Simulation summary

When a neutral Li self-interstitial (Li_i) in LiAgTaNbO6 (space group C2) (30-atom cell, from the pure elements) is calculated with SevenNet-0+D3(BJ) (machine-learned potential), the formation energy is -1.94 eV. As measured, bulk InS (β, orthorhombic, Pnnm) has a band gap of 2.07 eV (indirect). When indium monosulfide(010) (space group Pnnm) (10.7 Å film) is calculated with DFT (PBE), the calculated electronic band gap is 0.00 eV.